Computed values

Formula	Space group	System	Method	Phonon cutoff energy [meV]
NaAu2	Fd-3m, no. 227	-	r2SCAN	25
Zr2Ti2C3	C2/m, no. 12	-	r2SCAN	81
ordered Sn0.75Ge0.25O2	Immm, no. 71	conduction-band electrons	PBEsol on HSE06 bands	98
LaRh2P2	P4/nmm, no. 129	-	r2SCAN	48
YAgSn	P63mc, no. 186	-	PBEsol + SOC	23
Ti3Se2	I4/mmm	-	r2SCAN	42
Pd2As	Cmc21, no. 36	-	r2SCAN	29
Y2Au2In	P4/mbm	-	r2SCAN	22
Ag2Au3	I4/mmm, no. 139	-	r2SCAN	20
Hf2Se	P63/mmc, no. 194	-	PBEsol + SOC	28
ordered Mg0.25Cd0.75Te	P-43m, no. 215	holes	PBEsol on HSE06 bands + SOC	32
Sc3As2	Pnma	-	r2SCAN	35